r2SCAN+rVV10 run on substrate-free ZrO2 film 5 cation layers thick, cut parallel to the (101) plane of the tetragonal P42/nmc crystal, O exchanged for NH on both surfaces at 4 per 45 Å² each, indexed to lattice parameters 3.6, 3.6 and 5.2 Å (remark: not checked against measurements) finished: abs. IP polar displacement, cations vs. anions, film center = 0.024 Å, mid-film cation–anion polar displacement (out-of-plane magnitude) = 0.000 Å
r2SCAN+rVV10 run on a free-standing (110) film of 6 cation layers cut from tetragonal (P42/nmc) HfO2, indexed on a 3.6 × 3.6 × 5.2 Å cell, with 2 HCl taken up on each face per 26 Å² cell (remark: not checked against measurements; it may have no barrier to the lower form; only metastable) finished: abs. IP polar displacement, cations vs. anions, film center = 0.049 Å, mid-film cation–anion polar displacement (out-of-plane magnitude) = 0.000 Å
r2SCAN+rVV10 run on a free-standing (-101) film of 8 cation layers cut from monoclinic (P21/c) Hf0.5Zr0.5O2, Hf and Zr in alternate planes, in-plane lattice relaxed, with areas as cut, bare (remark: not checked against measurements) finished: abs. IP polar displacement, cations vs. anions, film center = 0.039 Å, mid-film cation–anion polar displacement (out-of-plane magnitude) = 0.000 Å
r2SCAN+rVV10 run on free-standing (001)-cut slab of Pbca TiO2 (brookite) containing 7 layers of metal atoms, Miller indices referred to a 9.2 × 5.4 × 5.1 Å cell, clean surface (remark: not checked against measurements) finished: abs. IP polar displacement, cations vs. anions, film center = 0.026 Å, mid-film cation–anion polar displacement (out-of-plane magnitude) = 0.000 Å